Calculated properties

Formula	Space group	Theory	Mixing energy relative to LiNbO3 and LiTaO3 in the R3c structure [meV per atom]
Li2TaNbO6	R3	vdW-DF2	1.898